Crystal	Space group	Case	Method	Remark	Result
orthorhombic manganese(II) tungstate	Cmcm, no. 63	W(i)×, 36-site supercell	r²SCAN	not the ground state	total spin magnetic moment of the cell 30 μB; maximum local spin moment 4.329 μB
(10-10)-oriented hexagonal Pd2AuZn6 surface	P-62m, no. 189	19.1 Å thin film	PBEsol	-	surface energy per unit area 1.32 J/m2
monoclinic Mn2Fe3PtNi2	Pm, no. 6	Ni(Mn)× (next to 6 Fe, 3 Mn, 1 Ni and 2 Pt), 32-site supercell	r2SCAN+rVV10	-	density of states within about 0.4 eV of the Fermi energy 0.626 states/eV per atom; electron spin polarization in an energy window around E_F -48.59 %; total spin magnetic moment of the cell 69.29 μB; maximum local spin moment 3.743 μB
monoclinic Al5N4As	Cm, no. 8	V(Al)× (next to 4 N), pure-element reservoirs, 30-atom supercell	LDA	doubtful: it includes the strain energy of another functional's geometry	energy of formation 5.87 eV